DFT results

At the LAK on r2SCAN geometries level, an O atom (bonded to 2 In, 1 Ga and 1 Zn; 3.44 Å from the defect) at interstitial H (charge +1; as a hydroxyl; nearest metals Ga at 2.3 Å, Zn at 2.6 Å, In at 2.8 Å, In at 2.9 Å and In at 3.0 Å) in amorphous InGaZnO4 (remark: such values missed their lab check; a learned potential made the glass; includes a lasting rearrangement of the glass; the sign means little, as η is near 1) shows an electric quadrupole coupling constant C_Q of the O-17 nucleus of 2.95 MHz.